Computed values

Q: What does rev-vdW-DF2 give for the IrAl(110) slab with one Ta atom substituted at the Al site 2.2 Å below its Al/Ir-terminated surface?
A: The perpendicular height of tantalum measured from the outermost atoms of the clean surface is -2.12 Å, the Ta displacement from the ideal lattice site is 0.13 Å, the nearest-neighbor Ta–Ir distance is 2.53 Å, the nearest-neighbor Ta–Al distance is 2.98 Å, the Bader effective charge of Ta is 1.54 e and the greatest distance moved by a host atom is 0.15 Å.

Q: What does rev-vdW-DF2 give for a single Ta_Al defect 4.0 Å beneath the Al-terminated Al3Ti(110) surface?
A: The perpendicular height of tantalum measured from the outermost atoms of the clean surface is -3.94 Å, the Ta displacement from the ideal lattice site is 0.03 Å, the nearest-neighbor Ta–Ti distance is 2.76 Å, the nearest-neighbor Ta–Al distance is 2.85 Å, the Bader effective charge of Ta is -0.55 e and the greatest distance moved by a host atom is 0.12 Å.

Task: estimate the rev-vdW-DF2 result for substitutional Ta at a site 4.7 Å below the Al(111) surface.
Answer: perpendicular height of tantalum measured from the outermost atoms of the clean surface -4.77 Å, Ta displacement from the ideal lattice site 0.07 Å, nearest-neighbor Ta–Al distance 2.82 Å, Bader effective charge of Ta -0.56 e and greatest distance moved by a host atom 0.09 Å

Task: estimate the rev-vdW-DF2 result for Ta-doped stepped Ru(10-15) (one dopant atom on the Ru site 2.3 Å below the surface).
Answer: perpendicular height of tantalum measured from the outermost atoms of the clean surface -2.24 Å, Ta displacement from the ideal lattice site 0.05 Å, nearest-neighbor Ta–Ru distance 2.55 Å, Bader effective charge of Ta 1.29 e and greatest distance moved by a host atom 0.08 Å